DFT results

PBEsol predicts that stishovite (silicon(IV) oxide) (+0.75% shear strain between [110] and [001]) (remark: doubtful: differences from other cells or methods may come from unequal k-meshes, smearings or other settings) has a lowest zone-center optical phonon frequency (negative if imaginary) of 217.5 cm⁻¹.
EAM (force field) gives Fe8PtNi3 (space group P-3m1) a lowest zone-center optical phonon frequency (negative if imaginary) of 24.33 cm⁻¹.
PBEsol predicts that ordered AlAs0.75Sb0.25 (space group Cm) has a lowest zone-center optical phonon frequency (negative if imaginary) of 57.35 cm⁻¹.
PBEsol predicts that ordered Ge0.5Si0.5C (space group P3m1) has a lowest zone-center optical phonon frequency (negative if imaginary) of 132.4 cm⁻¹ and an ε∞ (isotropic average) of 7.568.
PET-MAD-S 1.6 (machine-learned potential) predicts that nitratine (nitrate of soda) (space group R-3c) (-3% biaxial strain in the (0001) plane, other dimensions held) has a lowest zone-center optical phonon frequency (negative if imaginary) of 70.85 cm⁻¹.
PET-OMAD-S (machine-learned potential) gives In6P2AsSb3 (space group Pmm2) a lowest zone-center optical phonon frequency (negative if imaginary) of 31.71 cm⁻¹.
r²SCAN predicts that cubic Laves phase SrRh2 has a lowest zone-center optical phonon frequency (negative if imaginary) of 78.43 cm⁻¹.
r²SCAN gives Al2InGa3As6 (space group P31m) a lowest zone-center optical phonon frequency (negative if imaginary) of 59.24 cm⁻¹.